First-principles data

Task: estimate the PET-OMAD-S (machine-learned potential) result for silver vanadium gallium carbide (AgV4GaC2) (P-6m2, No. 187).
Answer: second-order elastic constant C44 63.49 GPa, Poisson's ratio (Voigt–Reuss–Hill average) 0.300, polycrystalline longitudinal elastic wave velocity v_l 6.130 km/s, polycrystalline transverse sound velocity 3.274 km/s and Debye temperature from elastic constants 477.3 K

Task: estimate the SevenNet-0 (machine-learned potential) result for HfGeSe4 (I41/a, No. 88) (+2.4% strain applied along the [100] axis) (remark: without LO-TO splitting).
Answer: maximum zone-center phonon frequency (no LO-TO splitting) 203 cm-1

Q: What does r2SCAN give for InSb3N2As2 (P3m1) (remark: without LO-TO splitting)?
A: The maximum zone-center phonon frequency (no LO-TO splitting) is 547 cm-1.

Q: What does PBEsol give for NaAlPH (P63mc) (at 7.5 GPa)?
A: The lowest zone-centre optic mode frequency (negative when imaginary) is 111.0 cm-1, the orientationally averaged electronic relative permittivity ε_r,∞ is 6.373, the static refractive index n(0) averaged over directions is 2.525 and the optical anisotropy Δn (n_e − n_o) is -0.353.

Q: What does PBEsol give for MgHgZn2S4 (R3m) (-2.4% biaxial strain in the (0001) plane)?
A: The lowest zone-centre optic mode frequency (negative when imaginary) is 29.59 cm-1.

Task: estimate the vdW-DF3-opt1 result for AlCu2BSe4 (I-4, No. 82) (-3% strain applied along the [001] axis).
Answer: average volume per atom 18.9 Å³ per atom

Task: estimate the MACE-MPA-0+D3(BJ) (machine-learned potential) result for SiTe2 (Ibam, No. 72) (remark: doubtful: it relaxed to a cell whose proportions differ from the given one's by over 8%).
Answer: average volume per atom 31.2 Å³ per atom

Task: estimate the HSE06 result for hafnium vanadium phosphide (HfV3P2) (I4mm, No. 107) ((110) in-plane biaxial strain of +1.5%, no out-of-plane cell relaxation) (remark: without LO-TO splitting).
Answer: maximum zone-center phonon frequency (no LO-TO splitting) 422 cm-1

Task: estimate the HSE06 result for the Nb-Cu-Pt compound NbCu2Pt (P4/mmm, No. 123) (cell parameters taken from NbRu2Pt).
Answer: electronic density of states near the Fermi level (within about 0.2 eV) 0.861 states/eV per atom and mean magnitude of the group velocity on the Fermi surface 3.804 10⁵ m/s

Task: estimate the MS-B86bl result for scandium silver selenide (ScAgSe2) (R3m, No. 160) (+3% strain applied along the [0001] axis).
Answer: average volume per atom 24.5 Å³ per atom

Q: What does LDA give for cesium lithium chloride (CsLiCl2) (P4/nmm, No. 129)?
A: The average volume per atom is 25.8 Å³ per atom.

Task: estimate the rVV10 result for SnSb2Te4 (R-3m, No. 166) (-1% strain applied along the [1-100] axis).
Answer: lowest zone-centre optic mode frequency (negative when imaginary) 32.86 cm-1

Task: estimate the r2SCAN result for Ga3Al3P4As2 (P3m1, No. 156).
Answer: compression modulus 85 GPa

Task: estimate the HSE06 result for Ti4N2PAs (P-6m2, No. 187).
Answer: enthalpy of formation -1.47 eV atom⁻¹

Q: What does LDA give for Hg2SbPO4I2 (Pm, No. 6)?
A: The enthalpy of formation is -1.10 eV atom⁻¹.

Task: estimate the PBEsol result for cobalt aluminum silicide (Co4Al3Si) (P4/mmm, No. 123) (remark: without LO-TO splitting).
Answer: maximum zone-center phonon frequency (no LO-TO splitting) 416 cm-1